We ran DFT-LDA on NaLi3H4Se4 (space group P2) and found that its hole effective mass mh* harmonically averaged over directions is 0.852 m_e.
When Co3Ag(11-20) surface (space group P-6m2) (slab thickness = 7.7 Å) is calculated with WC, the DOS near EF (about ±0.2 eV) is 0.946 states/eV per atom, the spin polarization P close to the Fermi level is -68.83 % and the maximum spin magnetic moment on a single atom is 1.852 μ_B.